| crystal | space group | theory | result |
|---|---|---|---|
| monoclinic GePtSb | P2_1/c | r2SCAN | elastic constant C46 -24.6 GPa |
| PuTe3 | Cmcm | r2SCAN+rVV10 | elastic constant C44 14.7 GPa; elastic constant C55 53.3 GPa; elastic constant C66 15.0 GPa |
| orthorhombic CS2Sc3 | Immm | r2SCAN | elastic constant C11 247 GPa; elastic constant C12 45.1 GPa; elastic constant C13 71.7 GPa; elastic constant C22 276 GPa; elastic constant C23 52.3 GPa; elastic constant C33 202 GPa |
| C8H12Cd2O11 | P-1 | r2SCAN+rVV10 | elastic constant C45 1.4 GPa; elastic constant C46 2.0 GPa; elastic constant C56 -3.0 GPa |